Task: estimate the PBE0 result for BF4Li [Cmcm, No. 63].
Answer: calculated smallest direct gap 11.87 eV, mass density 2.43 g/cm^3 and E_compound − E_competing phases 19 meV atom⁻¹
Measurements on BF4Li (P3121) find a density of 1.967 g/cm³.

Q: What does hybrid DFT (HSE06) give for LaIrTe [F-43m]?
A: The calculated smallest direct gap is 0.35 eV.